When K2BaPuF8 in I-4m2 is calculated with r²SCAN, the saturation magnetisation μ_0M_s is 0.22 T. We ran r²SCAN+U on Fe2OF3 in Imma and found that its saturation magnetisation μ_0M_s is 0.17 T. When EuSc2Te4 in P2/m is calculated with r²SCAN+rVV10, the saturation magnetisation μ_0M_s is 0.36 T and the spin polarization ratio at the Fermi level is 86 %. We ran r²SCAN+U on RbCu2SnF8 in P-1 and found that its saturation magnetisation μ_0M_s is 0.062 T and its spin polarization ratio at the Fermi level is -100 %. We ran r²SCAN on Sc4TiCo5 in P4/mmm and found that its saturation magnetisation μ_0M_s is 0.13 T and its spin polarization ratio at the Fermi level is 36 %. When Ni7SnP2 in I4/mmm is calculated with r²SCAN, the saturation magnetisation μ_0M_s is 0.026 T and the spin polarization ratio at the Fermi level is -1 %. We ran r²SCAN on Ca5Sn3 in I4/mcm and found that its saturation magnetisation μ_0M_s is 0.028 T and its spin polarization ratio at the Fermi level is -34 %. We ran r²SCAN+U on Cr3Sb(PO4)4 in Pm and found that its saturation magnetisation μ_0M_s is 0.38 T.